Within TASK, O vacancy close to the GaN(0001)/Al₂O₃ interface (4.8 Å into the amorphous Al2O3 from interface 1, the Ga face, (0001), of GaN against Al2O3, at a site bonded to 3 Al) (remark: one site in one model; a lower structure may be missing; the same calculation in HSE06 missed its lab check) is found to have a transition level above valence band of GaN (+2/0) of 1.43 eV.